Computed values

tetragonal SnLi₂Na₄O₅ (I4mm) was studied in DFT-r2SCAN, where its volume equals 11.5 Å³ per atom.
Within r2SCAN+rVV10, TlSrSeI (R3m) is found to have a volume of 36.5 Å³ per atom.